ZnInGaO4 in R3m, hydrogen interstitial, modeled as ordered, q = +1 defects at 1E20/cm³, no phonon scattering by electrons or holes
functional: HSE06 (partly with r2SCAN force constants) + T-matrix and Boltzmann transport
remark: the same calculation in r2SCAN missed its lab check on dopants that give free carriers; the defect's scattering is probably a little low; the real, disordered material conducts heat much less well; rough, as an atom is too loosely held to be harmonic
average defect scattering rate of 1.5 THz phonons from the force-constant difference alone: 11 ns⁻¹